Simulation summary

## S₃SnTeZr, ultrathin sheet
r2SCAN results
remark: doubtful: the cell and its end members may not have kept one structure
mixing energy relative to isostructural ZrSnTe₄ and ZrSnS₄ sheets: 12.02 meV per atom